Crystal & Case & Theory & Remark & Result \\
\hline
a free-standing (001) film of 3 cation layers cut from polar orthorhombic (Pca21) ZrO2 & polar axis c, 1×2 cell, with 1 × (O²⁻ added on the positive face and O²⁻ taken off on the negative face) per 53 Å² cell & r2SCAN+rVV10 & the same calculation in HSE06 missed its lab check; it may have no barrier to the lower form; only metastable; the k-mesh can miss a band edge & ionisation energy (from the bulk band edge, polarization's positive face) 8.32 eV; ionisation energy (from the bulk band edge, polarization's negative face) 7.63 eV \\
free-standing (101) slab of polar orthorhombic (Pca21) HfO2 with 6 cation layers & bulk polarization along c, pristine surfaces & one-shot HSE06 on r2SCAN+rVV10 orbitals and geometries & not checked against measurements; it may have no barrier to the lower form; only metastable; the k-mesh can miss a band edge & ionisation energy (polarization's positive face) 5.22 eV; ionisation energy (polarization's negative face) 7.31 eV; electron affinity (polarization's positive face) 1.41 eV; electron affinity (polarization's negative face) 3.49 eV; calculated band gap (counting any surface states) 3.81 eV \\
free-standing (001) slab of polar orthorhombic (Pca21) Hf0.5Zr0.5O2 with 3 cation layers & c-axis polarization, alternating hafnium and zirconium planes, uptake of 1 OH⁻ per 26 Å² on the positive face and as many H⁺ on the negative face & one-shot HSE06 on r2SCAN+rVV10 orbitals and geometries & this method missed its lab check; sensitive to the arrangement of H; the k-mesh can miss a band edge & ionisation energy (from the bulk band edge, polarization's positive face) 7.71 eV; ionisation energy (from the bulk band edge, polarization's negative face) 7.99 eV \\
free-standing α-Al2O3(01-12) thin film (corundum, R-3c, 8 cation layers) & indexed with a = 4.8 Å, b = 4.8 Å, c = 13.0 Å, O adatoms in a peroxo configuration, 1 per 24 Å² cell on each face & one-shot HSE06 on r2SCAN+rVV10 orbitals and geometries & this method missed its lab check; the k-mesh can miss a band edge & ionisation energy (from the bulk band edge, mean of both faces) 9.57 eV \\
free-standing (001) slab of polar orthorhombic (Pca21) ZrO2 with 6 cation layers & polarization axis c, 1×2 in-plane supercell with 2 OH⁻ bound to the positively poled face and 2 H⁺ to the negatively poled face, 1 Si replacing Zr per 53 Å² in the latter's outermost cation layer & r2SCAN+rVV10 & not checked against measurements; sensitive to the arrangement of H; the k-mesh can miss a band edge & ionisation energy (polarization's positive face) 6.77 eV; ionisation energy (polarization's negative face) 6.82 eV; electron affinity (polarization's positive face) 2.66 eV; electron affinity (polarization's negative face) 2.71 eV; calculated band gap (counting any surface states) 4.11 eV \\
free-standing (100) slab of polar orthorhombic (Pca21) Hf0.5Zr0.5O2 with 6 cation layers & polar axis c, Hf and Zr in alternate planes, 1×2 cell, bare, doped with 1 Ti for Hf per 51 Å² cell, dopants in the second cation layer at the face with the lower vacuum level before doping & r2SCAN+rVV10 & not checked against measurements; the k-mesh can miss a band edge & ionisation energy (face with the higher vacuum level before doping) 7.58 eV; ionisation energy (face with the lower vacuum level before doping) 7.43 eV; electron affinity (face with the higher vacuum level before doping) 4.36 eV; electron affinity (face with the lower vacuum level before doping) 4.21 eV; calculated band gap (counting any surface states) 3.22 eV \\
a free-standing (-201) film of 6 cation layers cut from β (C2/m) Ga2O3 & indexed on a 12.2 × 3.0 × 5.8 Å cell, 2×1 cell, with 1 NH3 taken up on each face per 45 Å² cell & one-shot HSE06 on r2SCAN+rVV10 orbitals and geometries & this method missed its lab check; sensitive to the arrangement of H; the k-mesh can miss a band edge & ionisation energy (from the bulk band edge, face with the higher vacuum level) 6.26 eV; ionisation energy (from the bulk band edge, face with the lower vacuum level) 6.21 eV \\
anatase TiO2 (112) (bulk I41/amd, free-standing slab, 6 cation layers) & 29 Å² surface cell, 1 H2O added to each of the top and bottom faces & HSE06 on r2SCAN+rVV10 geometries & not checked against measurements; sensitive to the arrangement of H; the k-mesh can miss a band edge & ionisation energy (mean of both faces) 8.07 eV; electron affinity (mean of both faces) 4.24 eV; calculated band gap (counting any surface states) 3.83 eV \\